Calculated properties

DD-r2SCANH with spin-orbit coupling predicts that α-SnSe (space group Pnma) has a minimum direct energy gap less the fundamental gap with the dielectric-dependent hybrid DD-r²SCANH of 0.29 eV.
DD-r2SCANH with spin-orbit coupling predicts that In2GeS (space group I-42d, #122) has a minimum direct energy gap less the fundamental gap with the dielectric-dependent hybrid DD-r²SCANH of 0.01 eV.
DD-r2SCANH with spin-orbit coupling gives quartz-type gallium arsenate a minimum direct energy gap less the fundamental gap with the dielectric-dependent hybrid DD-r²SCANH of 0.09 eV.
DD-r2SCANH with spin-orbit coupling gives CaGaO2Cl (space group C2/m) a minimum direct energy gap less the fundamental gap with the dielectric-dependent hybrid DD-r²SCANH of 0.28 eV.